DFT results

[LAK on r2SCAN geometries] InGaZnO4 with an amorphous structure, O atom (bonded to 2 In and 1 Ga; 3.59 Å from the defect) at an O vacancy (charge +2; the missing O was bonded to 2 In and 2 Zn; nearest metals Zn at 2.2 Å, In at 2.3 Å, In at 2.4 Å, Zn at 2.5 Å and Zn at 3.4 Å) (remark: such values missed their lab check; a learned potential made the glass): NQCC C_Q for ¹⁷O = 4.06 MHz
[PBEsol on HSE06 geometries] α-quartz SiO2, pair made of F at an interstitial site and H at an interstitial site, charge -1, spin 1/2, about C1 symmetry (remark: this charge is never the stable one): sum of F atomic spin populations = 0.01 electrons, sum of H atomic spin populations = 0.77 electrons, sum of O atomic spin populations = 0.21 electrons, sum of Si atomic spin populations = 0.01 electrons
[optB88-vdW//rev-vdW-DF2] SiO_ads → O_ads + Si_ads on the (0001) surface of ruthenium (remark: not checked against measurements): ΔrE for separately adsorbed species = -0.37 eV
[HSE06 on r2SCAN+rVV10 geometries] 180-degree domain wall lying in (100) in ferroelectric Pca21 HfO2, with the tetragonal pattern kept and the polar layers in register (remark: not checked against measurements): theoretical band gap (of a single domain, on the supercell's k-mesh) = 6.10 eV, theoretical band gap (with the walls, on the supercell's k-mesh) = 5.98 eV, valence band maximum referenced to the monodomain VBM = 0.06 eV, CBM relative to the single-domain CBM = -0.07 eV
[HSE06] polar orthorhombic (Pca21) Hf0.5Zr0.5O2 with Sr on 9.38% of the cation sites and compensating vacancies on 4.69% of the O sites, stress-free, one quasi-random Zr15Hf14Sr3O61 cell (remark: not checked against measurements): average high-frequency dielectric constant ε∞ = 4.36
[HSE06 on r2SCAN geometries] Si in Fd-3m, ordered substitutional alloy with Ti occupying 1/16 of the Si sites, neutral Si15Ti cell of symmetry F-43m, in shear on (111) along [11-2], other stresses relaxed (remark: not checked against measurements; a rough estimate, from a coarse k-mesh; the structure may change to another form before the highest stress; the functionals may not fail in the same way; earlier instabilities weren't tested): theoretical strength in shear τth (estimated at the strain of the r²SCAN stress peak) = 6.37 GPa